crystal & symmetry & functional & phonon-limited electron mean free path at 300 K [nm] & resistivity due to electron-phonon scattering at 300 K [μΩ·cm] \\
\hline
ScFe₄Al₈ & I4/mmm & phonons alone in PBEsol, with the spins held in order, at 300 K & 10.1 & 21.18 \\
Cr₂TiTe₄ & C2/m & phonons alone in PBEsol, with the spins held in order, at 300 K & 2.84 & 101.40 \\
Tc2MnGe & Fm-3m & phonons alone in PBEsol, with the spins held in order, at 300 K & 7.5 & 17.90 \\
YFe₆Ga₆ & Immm & phonons alone in PBEsol, with the spins held in order, at 300 K & 7.3 & 24.38 \\